DFT results

compound & symmetry & case & theory & result \\
\hline
Ba2HfPbO6 & P4/mmm & - & DFT-PBEsol & volume 15 Å³/atom \\
ordered Cd0.25Zn0.75Se0.75Te0.25 & Cm, monoclinic & -2.4% [010] uniaxial strain & MACE-MPA-0 (machine-learned potential) & energy relative to the unstrained cell 2.497 meV/atom; uniaxial stress, positive in tension -1.256 GPa \\
NaCoW2O8 & P2/c & - & DFT (r2SCAN) & magnetic moment 0.3 μB/atom \\
INaSiSr2 & P4mm, tetragonal & - & PET-MAD-S 1.6 (machine-learned potential) & shear modulus (Hill average) 9.64 GPa; Young's modulus (Hill average) 24.20 GPa; elastic constant C11 52.09 GPa; elastic constant C12 10.30 GPa; elastic constant C13 1.32 GPa; elastic constant C33 28.17 GPa \\
HfZrTiN3 & C2/m & - & DFT-PBEsol & formation energy -1.9 eV/atom \\
C6Si5V & P3m1, trigonal & ferromagnetic (10-10) sheets with alternating magnetization & DFT-PBEsol & density 3.457 g/cm³; mean distance to the nearest neighbour 1.892 Å \\
Al2SeS & R3m & - & PBE+D3(BJ) & formation energy -0.8 eV/atom \\
TaNbC2 & P4/mmm & - & DFT (r2SCAN) & density of states within about 0.2 eV of the Fermi level 0.322 states/eV per atom; mean Fermi velocity 9.059 10⁵ m/s \\